Calculated properties

single gas-phase pair of neutral Ge and Bi atoms, lowest-energy electronic solution found, head-on encounter, energy as E<sub>CM</sub>; scalar-relativistic MP2 (remark: not checked against measurements; lacks spin-orbit coupling, which matters here); closest-approach distance at 1 eV 1.922 angstrom; closest-approach distance at 3 eV 1.837 angstrom; closest-approach distance at 10 eV 1.664 angstrom; closest-approach distance at 30 eV 1.444 angstrom; closest-approach distance at 100 eV 1.175 angstrom